CH3CH2CH2CH2 adsorbed on Co(0001) / rev-vdW-DF2 / shortest interfacial C–Co bond, adsorbate C to surface Co 2.14 Å / shortest interfacial H–Co bond, adsorbate H to surface Co 1.80 Å / maximum C-C bond length within the adsorbate 1.53 Å / d_C–H of the adsorbed species 1.17 Å